Calculated properties

trigonal CaMgHg₂Al₂ (space group P-3m1) was studied in HSE06, where its mean density of states in a window of roughly ±0.2 eV centred on E_F equals 0.261 states/eV per atom.
Within vdW-DF-cx, cubic TiFe₄Ir (space group F-43m) (+2.4% axial strain along [001] at fixed cross-section) is found to have a mean density of states in a window of roughly ±0.2 eV centred on E_F of 1.217 states/eV per atom, a spin polarization P close to the Fermi level of -17.37 % and a maximum site-projected spin moment of 1.750 μB.
Within TM, monoclinic ordered Ta₂In₀.₅Ga₀.₅ (space group C2/m) (remark: doubtful: the average over energy may be far from the value at the Fermi level itself, and can even change the other way) is found to have a mean density of states in a window of roughly ±0.2 eV centred on E_F of 0.814 states/eV per atom.
Within r2SCAN, tetragonal Hf₃VCo₄ (space group P4/mmm) ((001)-plane biaxial strain: -1%) is found to have a mean density of states in a window of roughly ±0.2 eV centred on E_F of 0.424 states/eV per atom, a spin polarization P close to the Fermi level of 66.03 % and a maximum site-projected spin moment of 1.441 μB.
Within vdW-DF2, cubic PtAg (space group Pm-3m) is found to have a mean density of states in a window of roughly ±0.2 eV centred on E_F of 1.213 states/eV per atom and an average Fermi velocity of 2.931 10⁵ m/s.
tetragonal MnFePt₄Ga₂ (space group P4/mmm) was studied in HSE06, where its mean density of states in a window of roughly ±0.2 eV centred on E_F equals 0.198 states/eV per atom, its spin polarization P close to the Fermi level equals -32.13 % and its maximum site-projected spin moment equals 4.254 μB.
Within r2SCAN, monoclinic MnAg₂ (space group C2/m) ((010)-plane biaxial strain: +1%) is found to have a mean density of states in a window of roughly ±0.2 eV centred on E_F of 0.412 states/eV per atom and a maximum site-projected spin moment of 4.136 μB.
Within TM, RuFe2ZnC (space group P4/mmm) (at 15 GPa) is found to have a mean density of states in a window of roughly ±0.2 eV centred on E_F of 0.645 states/eV per atom, a spin polarization P close to the Fermi level of -37.54 % and a maximum site-projected spin moment of 1.847 μB.
Within PBEsol, tetragonal KCu₄S₃ (space group P4/mmm) ((001)-plane biaxial strain: -2%) is found to have a mean density of states in a window of roughly ±0.2 eV centred on E_F of 0.423 states/eV per atom, a strain energy E_s of 3.008 meV per atom and an avg. in-plane stress (+ = tension) of -1.542 GPa.
Within HSE06, hexagonal Hf₂Zr₂Al₃ (space group P6/mmm) ((0001)-plane biaxial strain: +1%) is found to have a mean density of states in a window of roughly ±0.2 eV centred on E_F of 0.286 states/eV per atom, a strain energy E_s of 3.596 meV per atom and an avg. in-plane stress (+ = tension) of 2.580 GPa.
cubic Ca₆AlSnO₂ (space group Fm-3m) (+3% biaxial strain parallel to (001), zero out-of-plane strain) was studied in PBEsol, where its mean density of states in a window of roughly ±0.2 eV centred on E_F equals 0.575 states/eV per atom, its strain energy E_s equals 13.41 meV per atom and its avg. in-plane stress (+ = tension) equals 3.162 GPa.
Within HSE06, rhombohedral ordered ScP₀.₈Sb₀.₂ (space group R-3m) is found to have a mean density of states in a window of roughly ±0.2 eV centred on E_F of 0.124 states/eV per atom.